Calculated properties

HSEsol run on rhombohedral Ge2Sn7C in R3m, no. 160 finished: theoretical bandgap energy = 0.00 eV